Calculated properties

Task: estimate the r2SCAN+rVV10 result for MgCp2 adsorbed on bare GaAs(110) (molecular adsorption, coverage 0.74 nm⁻²) (remark: partly dissociated, with a bond stretched by over 18%).
Answer: shortest Mg-As bond length between adsorbate and surface 2.60 Å, shortest C-Ga bond length between adsorbate and surface 2.18 Å, maximum adsorption-induced Mg–C bond length change 1.382 Å, maximum adsorption-induced C–C bond length change -0.037 Å and maximum adsorption-induced C–H bond length change 0.010 Å